Ni_Si-V_Si pair in Ni1 Si1 in Pnma was studied in PBEsol + transition-state theory with r2SCAN vibrations (remark: the same calculation in r2SCAN missed its lab check on diffusion in compounds; its lowest form is Ni vacancy plus 2 × Ni on Si's site; a lower path may exist), where its base-10 logarithm of the a-axis defect diffusivity in cm²/s at 300 °C equals -17.2.